Calculated properties

CoSi (P2_13), substrate-free layer, 0.76 nm thick, parallel to the (111) plane, 12 atomic layers, unlike faces with the top one Co-terminated and cut 0.71 Å above the next Si layer, with 3 F atoms/nm² adsorbed in an ordered layer on the top face by RPBE on rescaled r2SCAN geometries (remark: functionals differ widely on its moments) → density of states at the Fermi level (per atom of the conductor) 0.675 states/(eV atom)
m-O2Zr, fluorine at the oxygen position paired with gallium at the zirconium position, charge -1, spin 1/2, on the O site with 3 Zr at a mean 2.09 Å, about C1 symmetry, nucleus: O with 1 Ga at 2.04 Å and 3 Zr at 2.13 to 2.25 Å, 2.04 Å from the atom with the most spin by HSE06 (remark: this charge is never the stable one) → isotropic ¹⁷O hyperfine coupling a -52.1 MHz, axial ¹⁷O hyperfine coupling b (A∥ = a + 2b) -3.87 MHz, quadrupole coupling eQVzz/h of ¹⁷O -2.08 MHz, field-gradient asymmetry η 0.24, net spin on the atom (in its Voronoi cell) 0.036 electrons, net s spin on the atom (in its PAW sphere) 0.006 electrons
W diffusion along the Σ7 (21-30)[0001] symmetric tilt grain boundary in hcp Ru by RPBE (remark: the same calculation in r2SCAN missed its lab check) → migration barrier of the pair of substitutional W and a vacancy on Ru sites (along [0001]) 1.36 eV, migration barrier of the pair of substitutional W and a vacancy on Ru sites (along [4-510]) 2.30 eV, migration barrier of the W interstitial or interstitialcy (along [0001]) 1.27 eV
RuSi (Pm-3m), rhodium diffusion by exchange with a vacancy, on Si's site, paired with a vacancy of Si by optB86b-vdW on r2SCAN geometries (remark: not checked against measurements) → solute-vacancy binding energy (positive if they attract) 0.03 eV
gas-phase dissociation AlCl(NMe2)⁺ → AlCl + NMe2⁺ (rearranged) by ωB97M-V//ωB97X-D3(BJ) (remark: not checked against measurements) → dissociation energy at 0 K 0.46 eV
an O vacancy with added F near the interface of amorphous HfO2 on amorphous Al2O3, 1.9 Å into the amorphous HfO2 from interface 1 by HISS (remark: one site in one model; a nearby site is lower; a lower state of another sort isn't counted; not checked against measurements) → binding energy (positive if bound) relative to a free F atom (charge +1 before and after) 7.24 eV
Zn2SnO4 (P4122) with Sb at 6.25% of the Sn positions and a dopant density of 7.7×10^20 cm^-3, periodic array of neutral dopants, at the undoped r2SCAN lattice, no spin-orbit coupling by LAK on r2SCAN geometries (remark: not checked against measurements) → dopant scattering potential for electrons (rms matrix element times cell volume, between states 0.63 Å⁻¹ apart and 1.11 eV from the band edge) 84 eV Å³
(110) face of GaAs with no adsorbed species, recoil ejection of Ga from the surface, kick along the outward normal to the Ga atom, which has 3 Ga-As bonds to the surface and lies 0.66 Å below the highest atom, 1.35 nm² cell at 0 K by r2SCAN molecular dynamics (remark: not checked against measurements) → threshold recoil energy 6.27 eV, ratio of the threshold recoil energy to the frozen-atom removal energy 1.09
beta-Si3N4 (P63/m), Hf on Si's site next to interstitial O, net spin 1 μB at charge -1 and 0 μB at charge -2, in a metastable form at charge -1 by HISS (remark: one charge is never the lowest (negative U); from an extrapolated curve; such barriers missed their lab check, and real ones can be far lower) → classical capture barrier from the configuration-coordinate curves (hole capture at charge -2) 0.62 eV
aminated monoclinic HfO2(001), with 3.8 bridging NH2 and 3.8 bridging OH per nm², band of the antisymmetric N-H stretch of NH2 bonded to two Hf (one mode per cell) at the reacting site before the step N-H* + SiMe3(NMe2) → N-SiMe3* + HNMe2, 1.1 nm² cell by r2SCAN+rVV10 → mean length of the stretching bonds 1.014 Å, Cartesian force constant between the bond's two atoms (along the bond) 40.9 eV/Å²
gaseous TiCl2(NEtMe), name: dichloro(ethylmethylamido)titanium by binary-encounter-Bethe (BEB) theory on G0W0 levels//ωB97X-D3(BJ) (remark: not checked against measurements) → peak total electron-impact ionization cross section 21.7 Å², electron energy at the peak of the ionization cross section 72 eV
amorphous phase of In-Ga-Zn-O with 1:3:6 cation stoichiometry, Ga atom (bonded to 5 O; 2.46 Å from the defect) at interstitial H (charge +1; as a hydroxyl; nearest metals Zn at 2.3 Å, Zn at 2.4 Å, Ga at 2.5 Å, Zn at 2.6 Å and Ga at 2.7 Å) by r2SCAN (remark: such values missed their lab check; a learned potential made the glass) → quadrupole coupling C_Q of ⁷¹Ga 13.1 MHz, field-gradient asymmetry η 0.71
N on O's site near the interface of amorphous Al2O3 on amorphous InGa3Zn2O8, 5.2 Å into the amorphous Al2O3 from interface 1, at a site bonded to 4 Al by HSE06 (remark: one site in one model; a metastable level; includes a wider rearrangement of the stack; this method missed its lab check; includes rebonding) → vertical level above valence band of amorphous InGa3Zn2O8 (charge +3 to +2) 3.64 eV, relaxation energy after the vertical transition (charge +3 to +2) 1.76 eV, mass-weighted displacement ΔQ between the charge states (+3/+2) 11.4 amu^½ Å
Hf-doped MgZnO2 (Pmc2₁) with 3.12% of the Mg sites replaced by Hf (6.6×10²⁰ cm⁻³), ordered alloy, periodic array of neutral dopants, at the undoped r2SCAN lattice, no spin-orbit coupling by TASK on r2SCAN geometries (remark: the same calculation in HSE06 missed its lab check) → optical effective mass along a (undoped host with as many electrons in rigid bands) 0.502 m_e, optical effective mass along b (undoped host with as many electrons in rigid bands) 0.531 m_e, optical effective mass along c (undoped host with as many electrons in rigid bands) 0.513 m_e
In-Zn-O in the amorphous phase (In:Zn at. ratio 1:1), O atom (bonded to 2 In and 2 Zn; 3.23 Å from the defect) at an O vacancy with one H 4.2 Å away (charge +1; as H on metal; the missing O was bonded to 3 In and 1 Zn; the metals nearest to the vacant site are In at 2.0 Å, In at 2.3 Å, In at 2.5 Å, Zn at 2.6 Å and Zn at 2.6 Å) by r2SCAN (remark: not checked against measurements; a learned potential made the glass; without the cell's charged background, about 0.2 eV higher per unit of positive charge; with the core hole its sign may differ) → initial-state O 1s binding-energy shift (relative to its element's mean in the defect-free film) 0.22 eV, initial-state O 1s binding-energy shift (relative to the same atom without the defect) 0.07 eV
HfZrO4 (Pc), interstitial N, net spin 1 μB at charge +2 and 0 μB at charge +1, in a metastable form at charge +1 by DD-r2SCAN → transition level above valence band (+2/+1) 1.92 eV, transition level below conduction band (+2/+1) 4.41 eV